Computed values

At the r2SCAN+rVV10 level, pseudomorphic Ru on fcc Co(100) (remark: this method missed its lab check on wetting) shows an energy per atom to add ML 1, referenced to strain-free bulk metal (negative if wetting) of 0.66 eV, a ΔE_f (ML 2) per atom vs. unstrained bulk metal of 0.62 eV, a ΔE_f (ML 3) per atom vs. unstrained bulk metal of 0.45 eV, a Δγ = (E_ML/sub − E_sub − N E_bulk)/A of 1.71 J m⁻², a mean adatom binding energy in the first ML, gas-phase atom reference (positive = bound) of 6.01 eV and an overlayer-to-subsurface energy difference per atom, E_sub − E_surf, for the first ML capped by one substrate layer of 0.03 eV. According to transition-state theory on ωB97M-V//r2SCAN+rVV10, the reaction RuCpEt(CO)2 → Ru(C5H5)Et(CO)* + CO (RuCpEt(CO)2 = dicarbonyl(cyclopentadienyl)(ethyl)ruthenium) at a full inhibitor layer of (dimethylamino)trimethylsilane (bound by SiMe3(NMe2) + H* → SiC3H9* + C2H7N; 2.8 per nm²), less one molecule per cell, on a-SiO₂ with an OH site density of 4.1 sites/nm² (1.45 nm² cell, gas at 10 Pa) (remark: not checked against measurements; one patch of a glass that a learned potential made; the slab has a lower form; with estimated vibrations) has a decadic logarithm of the rate coefficient in s⁻¹ for reaction out of the adsorbed state at 250 °C of -7.2. At the ωB97M-V//ωB97X-D3(BJ) level, the vapor-phase conversion of Rh(CH₂CHCH₂)₃ and Al(CH₃)₃ into Rh(CH₂CHCH₂)₂(CH₃) and Al(CH₂CHCH₂)(CH₃)₂ by exchange of ligands (remark: not checked against measurements; the saddle lies below the separated products; part of the path wasn't followed, so the barrier may be higher; a lower saddle may exist) shows an activation enthalpy ΔH‡ at 298 K for the singlet pathway from isolated reactants of 52.0 kJ mol⁻¹. At the DFT-PBEsol level, D019 Al3Y (space group P63/mmc) (remark: not checked against measurements) shows an electron-phonon interaction constant lambda of 0.296, a transport electron-phonon coupling constant λ_tr along a of 0.295, a transport electron-phonon coupling constant λ_tr along c of 0.317 and an Allen-Dynes logarithmic average phonon frequency of 21.9 meV. At the DFT-r2SCAN level, an O atom (bonded to 1 In and 2 Ga at 1.84 to 2.20 Å) in a-InGaZnO (In:Ga:Zn = 1:1:2) (defect-free, quenched sample 5) (remark: such values missed their lab check; a learned potential made the glass) shows an oxygen-17 quadrupolar coupling C_Q of 5.12 MHz and a quadrupolar asymmetry of 0.53. According to DFT-PBEsol, a 4-atom W cluster on TiN(111) terminated by a complete O layer at the positions of the next N layer (lowest form found, unreacted with the surface) (remark: the same calculation in r2SCAN+rVV10 missed its lab check; an idealized termination) has a −E_form per atom of the adsorbed cluster, relative to isolated adatoms (positive = stable) of 0.72 eV, a formation energy per atom relative to the bulk metal of 3.38 eV and an E_b/n relative to isolated gas-phase atoms (positive = bound) of 5.76 eV. At the ωB97M-V//ωB97X-D3(BJ) level, gaseous ScCp2 (name: bis(cyclopentadienyl)scandium) (remark: not checked against measurements; a ground state's spin is unsure; more diffuse functions might bind the anion more; the ion is at best metastable) shows an adiabatic electron affinity (EA_a) of -0.15 eV and a VDE of the anion of 0.00 eV. According to HSE06 on r2SCAN geometries, an O atom (bonded to 1 In, 1 Ga and 1 Zn; 3.09 Å from the defect) at an O vacancy (charge 0; the missing O was bonded to 1 In, 2 Ga and 1 Zn; nearest metals Ga at 1.6 Å, In at 1.7 Å, Ga at 2.1 Å, Zn at 2.5 Å and Zn at 3.6 Å) in a-InGaZnO (In:Ga:Zn = 1:2:1) (remark: such values missed their lab check; a learned potential made the glass) has an oxygen-17 quadrupolar coupling C_Q of 4.62 MHz. According to PBE0-D3(BJ)/SMD//B3LYP-D4, the reaction in which solvent water hydrolyzes the Ti–N bond of a Ti(OH)₃-NHTi(OH)₃ cluster mimicking an oxidized titanium nitride surface (3 further explicit waters, in pure water, hydrolysis) (remark: this method missed its lab check; the metal has fewer neighbors than in many solids, so may react far more easily than its film; the metal may hold too few waters; ωB97M-V's barriers on metals are below measured ones; forms with a further bridge, which can be much lower, were left out) has an overall free-energy barrier ΔG‡ (25 °C, largest climb from the reactants or any earlier minimum) of 17.8 kJ mol⁻¹ and a log10 of the per-bond transition state theory rate in s⁻¹ at 25 °C in pure H2O of 9.7. At the r2SCAN+rVV10 level, EtOH adsorbed on a free monolayer of WSe2 (coverage 0.66 per nm², intact) shows a net Bader charge of the adsorbate of -0.01 e and an adsorption-induced vacuum level shift of -0.10 eV. At the DFT-r2SCAN level, N migration by the interstitial mechanism in RhAl (space group Pm-3m) (remark: not checked against measurements) shows a migration energy for three-dimensional diffusion excluding zero-point energy of 0.17 eV and a zero-point-corrected energy barrier to three-dimensional migration of 0.16 eV. According to r2SCAN-D4//ωB97X-D3(BJ), the gas-phase dissociative ionization e⁻ + InMe2(Me-amd) → InMe2 + Me-amd⁺ (rearranged) + 2 e⁻ (Me-amd: N,N'-dimethylacetamidinato) (remark: not checked against measurements) has a minimum energy thermochemically required for the reaction at 0 K of 11.65 eV. At the r2SCAN+rVV10 level, a Si atom (in SiH2; bonded to 2 H, and to 2 O of the surface) of the adsorbed product of the step O-H* + O-SiH3* → (O)2SiH2* + H2 (earlier: SiH3(NiPr2) binds at O-H and loses NiPr2 as HNiPr2) on InGaZnO₄ (amorphous, 6.9 surface OH per nm²) (coverage 0.86 per nm²) (remark: one small patch, and a learned potential made the glass; the surface is metastable, as it has a lower form; the product may have lower forms) shows a minimum bond distance r_min(Si–H) of 1.48 Å, a maximum Si–H bond length of 1.50 Å, an adsorbate–surface Si–O bond length of 1.63 Å and a vertical distance above the highest heavy atom of the adsorbate-free surface of 0.3 Å. At the optB88-vdW//r2SCAN+rVV10 level, the reaction HfCl4 → HfCl3* + Cl* at a full inhibitor layer of HCOOH (bound by HCOOH → CHO2* + ½ H2; 7.6 per nm²) on bare Ru(0001) surface (1.57 nm² cell) (remark: not checked against measurements; the inhibitors move aside, over an unknown barrier) shows a ΔE_rxn (separated reactants → adsorbed products) of -0.37 eV. According to RPBE, tantalum (space group No. 229) (in shear on (112) along [11-1], other stresses relaxed) (remark: the structure may change to another form before the highest stress) has a shear component of the Cauchy stress at an imposed shear strain of 11.4% of 4.41 GPa, a shear component of the Cauchy stress at an imposed shear strain of 12.2% of 4.54 GPa, a shear component of the Cauchy stress at an imposed shear strain of 14% of 5.21 GPa, a shear component of the Cauchy stress at an imposed shear strain of 17.5% of 7.12 GPa, a shear component of the Cauchy stress at an imposed shear strain of 21% of 9.01 GPa and a shear component of the Cauchy stress at an imposed shear strain of 24.5% of 10.2 GPa. According to r2SCAN+rVV10 with HSE06 band edges, F on S's site in 2H-WS2 (space group P63/mmc) (remark: this method missed its lab check) has a maximum stable charge state, q_max of 1 e and a minimum stable charge state of -1 e. According to DFT-r2SCAN, ZrCo2Si2 (space group I4/mmm) (remark: not checked against measurements) has a ballistic-limit conductance per cross-sectional area, current crossing the (001) plane of 0.734 ×10¹⁵ S/m², a ballistic-limit conductance per cross-sectional area, current crossing the (100) plane of 0.497 ×10¹⁵ S/m², a ballistic-limit conductance per cross-sectional area, current crossing the (110) plane of 0.481 ×10¹⁵ S/m², a ballistic-limit conductance per cross-sectional area, current crossing the (101) plane of 0.535 ×10¹⁵ S/m², a ballistic-limit conductance per cross-sectional area, current crossing the (111) plane of 0.509 ×10¹⁵ S/m² and an orientation-averaged ballistic conductance per unit area of 0.585 ×10¹⁵ S/m². At the PBEsol (partly with r2SCAN force constants) + T-matrix and Boltzmann transport level, the Ge_{Sb} defect in B3 aluminum antimonide (charge -1, no free-carrier scattering, 1e20 defects/cm³) (remark: the same calculation in r2SCAN missed its lab check on dopants that give free carriers; the defect's scattering is probably a little low) shows a κ_ph at 300 K for a 20 nm phonon-boundary scattering length of 4.48 W/(m·K), a κ_ph at 300 K for a 100 nm phonon-boundary scattering length of 10.2 W/(m·K) and a κ_ph at 300 K for a 1000 nm phonon-boundary scattering length of 20.4 W/(m·K). At the a collision-limit estimate on CCSD(T)//PBE0-D3(BJ) level, the gas-phase reaction TeH(SH) → TeH + SH (remark: not checked against measurements; spin-orbit coupling is treated only roughly) shows a log10 of an upper bound on the high-pressure rate constant in s⁻¹ at 200 °C of -6.5, a log10 of an upper bound on the high-pressure rate constant in s⁻¹ at 300 °C of -2.6 and a log10 of an upper bound on the high-pressure rate constant in s⁻¹ at 400 °C of 0.2. At the r2SCAN+rVV10 level, the Moᵢ defect in ordered InAs₀.₂₅P₀.₇₅ (space group No. 215) (an ordered alloy) (remark: the spin is unsure; a lower state may be missing) shows a Mo local moment for q = +3 (PAW sphere) of 2.42 μB, a Mo local moment for q = +2 (PAW sphere) of 1.62 μB, a Mo local moment for q = +1 (PAW sphere) of 0.82 μB and a Mo local moment for q = 0 (PAW sphere) of 2.60 μB. According to r2SCAN-D4/SMD//B3LYP-D4 with no outer waters, the aqueous conversion of [Hg(C2H3O2)(H2O)3]⁺ (roughly trigonal bipyramidal, singlet, ligand bound by 2 carboxyl O) to [Hg(C2H3O2)(H2O)4]⁺ (square pyramidal, singlet, ligand bound by 1 carboxyl O) (balanced by liquid water; ligand, in any protonation state: acetate) (remark: not checked against measurements) has a ΔG⦵ at 25 °C of 4.2 kJ mol⁻¹. At the a collision-limit estimate on ωB97M-V//PBE0-D3(BJ) level, the gas-phase reaction InH2(nPr) → InH2 + nPr (remark: not checked against measurements) shows a log10 of an upper bound on the high-pressure rate constant in s⁻¹ at 200 °C of -9.5, a log10 of an upper bound on the high-pressure rate constant in s⁻¹ at 300 °C of -4.6 and a log10 of an upper bound on the high-pressure rate constant in s⁻¹ at 400 °C of -1.2. At the binary-encounter-Bethe (BEB) theory on Hartree-Fock orbitals with an ωB97M-V threshold level, gaseous BeO (name: beryllium monoxide) (remark: not checked against measurements) shows a maximum total electron-impact ionization cross section of 4.33 Å² and an electron kinetic energy at the ionisation cross-section peak (E_peak) of 71 eV. At the HISS level, a threefold-coordinated N with a dangling bond (bonded to three Ga) near Si3N4/GaN interfaces on polar GaN faces (1.0 Å into the GaN from interface 2, the N face, (000-1), of GaN against Si3N4, total charge +1, reaction: N-H + H on an anion → bare N + H2) (remark: one path at one site in one model; the bonds that change differ from those named; the H2 is bound to the site; a doubtful saddle; no saddle lies above both ends; more than one step, with one saddle converged; a lower spin state wasn't relaxed; not checked against measurements) shows an energy of the transition structure minus the summed energies of a lone neutral dangling bond, a gas-phase H₂ molecule and a hole at the GaN VB maximum of -0.78 eV. At the transition-state theory on RPBE level, one adsorbed H atom on an Co(0001) substrate (remark: the same calculation in r2SCAN+rVV10 missed its lab check on barriers; only a scale, as the barrier is under 3 kT) shows a hopping rate per path in the easiest direction at 400 °C of 1.2e+12 s⁻¹. According to harmonic transition-state theory on optB88-vdW//rev-vdW-DF2, the carbon-depositing step CCCC* → CCC* + C* on silicon-terminated NiSi₂(111) (remark: the same calculation in rev-vdW-DF2 missed its lab check on barriers; the surface itself rearranges; a much lower path may exist) has a log10 of the forward rate constant in s⁻¹ at 200 °C of -9.3, a log10 of the forward rate constant in s⁻¹ at 300 °C of -5.3 and a log10 of the forward rate constant in s⁻¹ at 400 °C of -2.4. At the r2SCAN-D4//ωB97X-D3(BJ) level, e + GeCl₂(OH₂) → H₂O + GeCl₂+ + 2e (dissociative ionization, gas phase) (remark: not checked against measurements) shows a minimum energy thermochemically required for the reaction at 0 K of 10.56 eV. At the r2SCAN+rVV10 level, a C atom (bonded to H, C, Si and Cu) of gaseous (hexafluoroacetylacetonato)(vinyltrimethylsilane)copper (Cu(hfac)(vtms)) (isolated molecule) shows a r(C-H) of 1.09 Å, a bond length d(C-C) of 1.40 Å, a r(C-Si) of 1.88 Å and a r(C-Cu) of 1.96 Å. According to rev-vdW-DF2, CN/NiSi(010) (Ni/Si-terminated, axis convention b < a < c) has a net Bader charge of the adsorbate of -0.95 e, a work function change upon adsorption at one adsorbate per 1.16 nm² of 0.09 eV and a largest harmonic frequency of the adsorbed species of 1795 cm⁻¹. At the DFT-HSE06 level, the Zn_{C} defect in diamond (carbon) (charge -2) (remark: from a small supercell, whose images affect the defect strongly) shows an isotropic on-site force constant of Zn of 38.5 eV/Å². At the RPBE on rescaled r2SCAN geometries level, the Ti_Al–F_Al pair (with F off-center) in aluminum (space group No. 225) (108-site supercell, 3.61 Å apart, on lattice sites 4.88 Å apart, sharing 2 host neighbours, F beside 3 Al) (remark: the same calculation in r2SCAN missed its lab check on indium's pairs in Cu and Ag; takes r2SCAN's k-mesh correction, which is too large for this functional; may include binding to the vacancy beside F; the interaction reaches far, so further shells and periodic images may matter; may not be converged with the k-mesh) shows a binding energy of the complex (positive if association is favoured) of 0.081 eV. At the HSE06-D3(BJ)//r2SCAN+rVV10 level, the reaction O-H* + HfCl4 → O-HfCl3* + HCl at a full inhibitor layer of butylphosphonic acid (bound by BuPO3H2 + OH* → PC4H10O3* + H2O; 4.7 per nm²), less one molecule per cell, on a-Ta₂O₅ with an OH site density of 4.7 sites/nm² (1.27 nm² cell) (remark: not checked against measurements; an unconfirmed saddle; one patch of a glass that a learned potential made; the reference layer relaxed to a lower form; the slab has a lower form) shows an apparent activation energy relative to the separated reactants of 0.41 eV, an activation barrier relative to the adsorbed state of 2.15 eV and an E_TS(inhibited) − E_TS(uninhibited), each at its best site of 1.97 eV.